Simulation summary

1. La2GaGe3 in Pmm2: r²SCAN interband ε2 (0.5 eV) 69, interband ε2 (0.75 eV) 51, interband ε2 (1 eV) 47, interband ε2 (1.25 eV) 41, interband ε2 (1.5 eV) 30, interband ε2 (2 eV) 16
2. Cs2SrMnBr6 in P-3m1: r2SCAN+U+rVV10 distance to the next valence band of its spin 0.10 eV
3. KTl(HF2)2 in I422: r²SCAN nearest neighbours (H–F) 1.14 Å, nearest neighbours (K–F) 2.83 Å, nearest neighbours (Tl–F) 2.83 Å
4. CrMo2Te2Se4 in Pc: r2SCAN+rVV10 log moment slope with log volume 0.34, hydrostatic bulk modulus 35.2 GPa
5. La4ON2 in R-3m: r2SCAN+rVV10 colour CIELAB (L*) 58, colour CIELAB (a*) 18, colour CIELAB (b*) 16, colour CIELAB (C*) 24
6. Ba3PtO4 in I4/mmm: r²SCAN bulk modulus 92 GPa
7. LaIr3Al2 in P6/mmm: r²SCAN interband ε2 (3 eV) 10, interband ε2 (5 eV) 5.2
8. Rb4CdV5O15Cl in P4: r²SCAN field gradient Vzz (Rb) -4.02 ×10²¹ V/m², field gradient's asymmetry (Rb) 0.32, quadrupole coupling size (Rb) 13.0 MHz, highest NQR line (Rb) 6.60 MHz, field gradient Vzz (Cd) 9.03 ×10²¹ V/m², field gradient's asymmetry (Cd) 0.00
9. KSrInAs2 in C2/m: r2SCAN+rVV10 calculated band gap 0.46 eV
10. Rb4HgCl6 in R-3c: r2SCAN+rVV10 nearest neighbours (Hg–Cl) 2.70 Å, nearest neighbours (Rb–Cl) 3.20 Å
11. SrAg2SnSe2S2 in C2: r2SCAN+rVV10 calculated band gap 0.33 eV
12. Rb2SrCeBr8 in P2/m: r2SCAN+rVV10 hole mass (at 6° from the normal to the ab plane) 10 m_e